Simulation summary

Task: estimate the WC result for the (110) surface of NbRhAu in I4mm (7.1 Å film).
Answer: theoretical electronic band gap 0.00 eV

Task: estimate the PBEsol result for neutral interstitial F in CaBi<sub>2</sub>RuO<sub>6</sub> (calcium bismuth ruthenium oxide) in R3 (30-atom host supercell, chemical potentials taken from the elemental phases).
Answer: E<sub>f</sub> -1.96 eV

Task: estimate the PBEsol result for a (100)-oriented surface of TlFeS<sub>2</sub> (thallium iron sulfide) in C2/m (t<sub>film</sub> = 5.0 Å).
Answer: density of electronic states g(E) within roughly 0.2 eV on either side of the Fermi level 0.656 states/eV per atom, spin polarization near E<sub>F</sub> -19.04 % and maximum atom-resolved spin moment 0.491 Bohr magnetons

Q: What does HISS give for the (101) surface of α-cristobalite SiO2 in P41212 (4.1 Å film)?
A: The electron affinity (EA) is 1.91 eV.
Measurements on SiO2 (amorphous) find an electron affinity of 0.9 eV (298 K).